1. O diffusion along the Σ9 (114)[1-10] symmetric tilt grain boundary in bcc Nb: RPBE (remark: the same calculation in r2SCAN missed its lab check) relative energy of substitutional O, referenced to the most stable O state there 0.40 eV, ΔE(O_i) relative to the most stable O state there 0.00 eV